DFT results

Formula & Space group & System & lab value & Functional & Remark & Result \\
\hline
TiTa4NbC6 & P3m1 & neutral C vacancy (site 1 of 6), 48-atom cell, from the pure elements & - & HSE06 & doubtful: it includes the strain energy of another functional's geometry & formation enthalpy 0.7 eV \\
magnesium telluride & R3m & As dopant on a Te site (AsTe) (site 1 of 3), 1 in 21 & undoped MgTe (phase not stated): band gap = 3.49 eV & r2SCANh & - & calculated maximum bandgap in the neighbourhood of the Fermi energy 2.369 eV; calculated HOMO-LUMO gap 0.940 eV; net spin magnetic moment per cell 1 μB; maximum local spin moment 0.309 μB \\